## amorphous InGaZnO4 with a low mass density of 5.24 g cm⁻³, 24 Zn atoms, non-defective cell, melt-quench realization 3
HSE06 on r2SCAN geometries results
remark: such values missed their lab check; a learned potential made the glass
mean absolute ⁶⁷Zn quadrupolar coupling constant C_Q over all sites: 30.2 MHz
⟨abs(C_Q)⟩ of ⁶⁷Zn over the 21 sites with 4 Zn–O bonds each: 28.5 MHz

## isolated neutral P–Tl atom pair, lowest electronic state found, unrestricted calculation
scalar-relativistic r2SCAN results
⟨S^2⟩ at 0.25 Å separation: 2.01
⟨S^2⟩ at 0.3 Å separation: 0.00
⟨S^2⟩ at 0.35 Å separation: 0.00
⟨S^2⟩ at 0.4 Å separation: 2.00
⟨S^2⟩ at 0.45 Å separation: 2.00
⟨S^2⟩ at 0.5 Å separation: 2.00

## reaction Mo((CH3)3CN)2Cl2* + BH2* → Mo((CH3)3CN)2Cl* + BH2Cl* on Mo(110)
optB88-vdW//rev-vdW-DF2 results
remark: the same calculation in rev-vdW-DF2 missed its lab check
reaction barrier referenced to the separately adsorbed reactants: 0.98 eV

## single Na atom on unsupported 1H-phase WS2 monolayer with one substitutional O at an upper-face S site, adsorption geometry, approach from the underside
r2SCAN+rVV10 results
remark: the spin state depends on the k-mesh
Hirshfeld moment on Na: 0.00 μ_B
net spin moment: 1 μ_B

## the reaction CH3C(C)NCCHN* → CH3C(C)NC* + HCN* on Al/Co-terminated CoAl(110)
RPBE//rev-vdW-DF2 results
transition-state energy relative to the adsorbed reactant: 1.17 eV

## gas-phase ion-pair formation e⁻ + GeMe3(OSiH3) → GeMe3⁺ + SiH3O⁻ + e⁻
PBE0-D3(BJ)//ωB97X-D3(BJ) results
remark: not checked against measurements
0 K thermochemical limit for the reaction: 7.85 eV

## reaction IrCl(CO)3(g) + 3/2 HCHO(g) → Ir(s) + 9/2 CO(g) + H2(g) + HCl(g)
CCSD(T) with measured sublimation enthalpies results
change in enthalpy on reaction, ΔH, at 298 K: 1.26 eV

## In-Ga-Zn oxide (amorphous, 1:1:2 metal atomic ratio), O atom (bonded to 2 In, 1 Ga and 1 Zn; 3.43 Å from the defect) at an O vacancy (charge +2; the missing O was bonded to 2 In and 2 Zn; nearest metals Zn at 2.0 Å, In at 2.4 Å, In at 2.4 Å, Zn at 3.0 Å and Ga at 3.4 Å)
HSE06 on r2SCAN geometries results
remark: such values missed their lab check; a learned potential made the glass; includes a lasting rearrangement of the glass
¹⁷O quadrupole coupling C_Q (eQV_zz/h): 2.59 MHz

## AlEt3 adsorbed on TiN(111), with a full layer of O in the places of the next N, and H on one O in three, coverage 1.08 × 10¹⁴ cm⁻², molecular state
rev-vdW-DF2 results
remark: an idealized termination
shortest Al-O bond length between adsorbate and surface: 1.94 Å

## gaseous RuI(CO)2, name: dicarbonyliodoruthenium
ωB97M-V without VV10//ωB97X-D3(BJ) results
remark: not checked against measurements
electronic contribution to the mean static polarizability: 15.8 Å³

## amorphous WO3 with 4.1 OH per nm² (a model of tungsten's native oxide) versus methylated amorphous SiO2 (a model of SiOCH), with 2.8 Si-CH3 and 1.4 OH per nm², initial uptake of bis(ethylcyclopentadienyl)ruthenium after the inhibitor butylphosphonic acid (100 Pa; a full layer wherever it stays), at 10 Pa precursor
transition-state theory on r2SCAN+rVV10 (no better than guessing on published processes) results
remark: this method missed its lab check on sticking probabilities; first steps on ideal surfaces, not a film's selectivity; one patch of a glass that a learned potential made; the slab may have a lower form; this approach missed its lab check on selectivity; uptake on oxidised W is rough
log₁₀ of the uptake selectivity ratio, oxidized W over SiOCH, at 150 °C: 9.0
log₁₀ of the uptake selectivity ratio, oxidized W over SiOCH, at 250 °C: 7.2
log₁₀ of the uptake selectivity ratio, oxidized W over SiOCH, at 350 °C: 6.0

## nickel monosilicide (NiSi) (Pnma, No. 62), Na interstitial defect (Na_i)
DFT-r2SCAN results
remark: not checked against measurements; it pushes an atom of Ni off its site
impurity formation energy of Na with μ_Na = E_bulk(Na): 4.05 eV